Computed values

gas-phase abstraction Ru(acac)2(CO)2 + OH → Ru(CH3C(O)CHC(CH2)O)(acac)(CO)2 + H2O, acac: acetylacetonate
functional: ωB97X-D3(BJ)
Hirshfeld charge of Ru in the first product: 0.45 e
length of the newly formed O–H bond in the second product: 0.96 Å
Mayer bond order (MBO) of the newly formed O–H bond in the second product: 1.00
charge on the oxygen centre in the second product by Hirshfeld partitioning: -0.33 e